elementary step CCHCH2CHC* + * → CCHCHCHC* + H* on Ir(111) by harmonic transition-state theory on optB88-vdW//rev-vdW-DF2 (remark: the same calculation in rev-vdW-DF2 missed its lab check on barriers) → log10 of the forward rate constant in s⁻¹ (200 °C) 2.7, log10 of the forward rate constant in s⁻¹ (300 °C) 4.5, log10 of the forward rate constant in s⁻¹ (400 °C) 5.8, log10 of the backward rate constant in s⁻¹ (300 °C, per site at unit coverages) 3.0
non-crystalline HfO2 with 6.7 surface OH groups per square nanometer, reaction O-H* + Hf(OtBu)4 → O-Hf(OtBu)3* + tBuOH (Hf(OtBu)4 = tetrakis(tert-butoxo)hafnium) at a full inhibitor layer of butanethiol (bound by BuSH + OH* → C4H9S* + H2O; 3.3 per nm²), less one molecule per cell,, 1.19 nm² cell by rev-vdW-DF2//r²SCAN+rVV10 (remark: not checked against measurements; one patch of a glass that a learned potential made; the separated products may be too high) → reaction energy (from the separated reactants to the separated products) -0.48 eV